First-principles data

Within ωB97X-D3(BJ), gaseous AlH3(SMe2)⁺ (doublet, cation of: (dimethyl sulfide)trihydridoaluminium) is found to have a minimum center–ligand bond length r(Al–H) of 1.555 Å, a largest Al–H separation between centre and ligand of 1.672 Å, an Al-S internuclear distance of 2.312 Å, a smallest angle between two Al–H bonds at the same Al atom of 53 deg, a maximum H–Al–H valence angle of 132 deg and a θ_min(H–Al–S) of 105 deg. gaseous AlH2(OH)⁺ (doublet, cation of: dihydrido(hydroxo)aluminium) was studied in ωB97X-D3(BJ), where its minimum center–ligand bond length r(Al–H) equals 1.550 Å, its largest Al–H separation between centre and ligand equals 2.059 Å, its Al-O internuclear distance equals 1.604 Å, its angle subtended at Al by two H atoms equals 98 deg, its θ_min(H–Al–O) equals 98 deg and its largest ∠H–Al–O equals 163 deg. Within ωB97X-D3(BJ), gaseous AlH3(NH3)⁺ (doublet, cation of: amminetrihydridoaluminium) is found to have a minimum center–ligand bond length r(Al–H) of 1.549 Å, a largest Al–H separation between centre and ligand of 1.668 Å, an Al-N internuclear distance of 1.981 Å, a smallest angle between two Al–H bonds at the same Al atom of 54 deg, a maximum H–Al–H valence angle of 133 deg and a θ_min(H–Al–N) of 105 deg. Within ωB97X-D3(BJ), gaseous AlH3⁺ (doublet, cation of: aluminium trihydride) is found to have a minimum center–ligand bond length r(Al–H) of 1.543 Å, a largest Al–H separation between centre and ligand of 1.670 Å, a smallest angle between two Al–H bonds at the same Al atom of 64 deg and a maximum H–Al–H valence angle of 148 deg. Within ωB97X-D3(BJ), gaseous AlH2F⁺ (doublet, cation of: fluorodihydridoaluminium) is found to have a minimum center–ligand bond length r(Al–H) of 1.550 Å, a largest Al–H separation between centre and ligand of 2.075 Å, an Al-F internuclear distance of 1.605 Å, a θ_min(F–Al–H) of 98 deg, a largest ∠F–Al–H of 163 deg and an angle subtended at Al by two H atoms of 99 deg.